Calculated properties

bare CaO(100), reaction CaCl2(NH3)* + 2 H* (on O) → Ca vacancy holding 2 H + CaCl2(NH3)(g) at a top Ca atom (originally bonded to 5 O), 1.37 nm² cell
functional: RPBE//r2SCAN+rVV10
remark: not checked against measurements; a state may be metastable
energy change on desorption of the etch product: 2.07 eV

α-cristobalite SiO$_{2}$(101) surface with 4.9 single silanol groups/nm², reaction O-Si(SiCl3)Cl2* + H2O + NH3 → O-Si(SiCl3)Cl(OH)* + NH3·HCl (co-reactant's ligand exchange; following O-H* + Si2Cl6 → O-Si(SiCl3)Cl2* + HCl; the grafted Si is bonded to one O of the surface; SiCl3 = trichlorosilyl), 1.63 nm² surface cell
functional: r2SCAN+rVV10
TS bond length of the new Si-O bond: 2.33 angstrom
saddle-point distance R(O···H) of the bond broken in the reaction: 1.02 angstrom
saddle-point distance R(Si···Cl) of the bond broken in the reaction: 2.07 angstrom

diamond cubic elemental silicon (Fd$\bar{3}$m, cubic), As$_{\mathrm{Si}}$-S$_{\mathrm{Si}}$ associate, charge 0, spin 1/2, about Cs symmetry, nucleus: Si with 4 Si at 2.35 to 2.37 Å, 3.75 Å from the atom with the most spin, mean of 2 alike
functional: PBEsol on HSE06 geometries
remark: the cell is far too small for this state; the isotropic part lacks core polarization
A$_{iso}$(²⁹Si): -15.1 MHz
axial component b of the ²⁹Si hyperfine tensor (A∥ = a + 2b): -0.69 MHz

bare GaAs(110), intact adsorbed HCOOH, coverage 0.74 per nm²
functional: r2SCAN on r2SCAN+rVV10 geometries
adsorbate-induced vacuum level shift relative to the adsorbate-free surface: -0.42 eV

the aqueous cleavage of the Si-Ge bond of SiH2(GeH3)-GeH3 (a cluster model of SiGe) by F⁻, no further explicit waters, etchant at 1 mol/L, associative path
functional: ωB97M-V/SMD//B3LYP-D4
remark: this method missed its lab check; rough, as its top isn't a saddle; with so few waters the barrier may be far off; ωB97M-V's barriers for Ge and SiGe are far above those from measured etch rates
gas-phase ΔE$_{el}$ part of the activation Gibbs energy at 25 °C: 63.6 kJ mol⁻¹
implicit solvation contribution to the free energy barrier at 25 °C: -32.7 kJ mol⁻¹
vibrational zero-point term in the activation Gibbs energy at T = 25 °C: -3.7 kJ mol⁻¹
thermal enthalpy contribution to the Gibbs free energy of activation at 25 °C: 0.0 kJ mol⁻¹
activation entropy term −TΔS‡ at 25 °C: -2.7 kJ mol⁻¹

divanadium nitride (P$\bar{3}$1m, trigonal), fluorine trapped by the nitrogen vacancy, energetically most favorable N site, F adjacent to 6 V
functional: r2SCAN
remark: rough, from a coarse k-mesh
relaxation volume ΔV$_{rel}$: 4.1 Å^3

monoclinic hafnium(IV) oxide (P2$_{1}$/c, monoclinic), La$_{\mathrm{Hf}}$-Y$_{\mathrm{Hf}}$ associate, charge -1, spin 1/2, about C1 symmetry, nucleus: Y with 7 O at 2.15 to 2.46 Å, part of the defect, 2.17 Å from the atom with the most spin
functional: DD-PBE0 on HSE06 geometries
remark: this charge is never the stable one
Voronoi atomic spin population ρ: -0.008 electrons

monoclinic zirconium(IV) oxide, point defect Pt$_{\mathrm{Zr}}$, net spin moment: 1 μB for charge -3, 0 μB for charge -4, metastable defect configuration for charge -3
functional: HSE06
remark: it has rearranged away from the named sites; one charge is never the lowest (negative U); the host also self-traps holes; such energies were too low in their lab check
E$_{em}$ for hole capture at q = -4 (vertical, if radiative): 2.38 eV
vertical photoionization energy for hole emission from charge state -3: 5.05 eV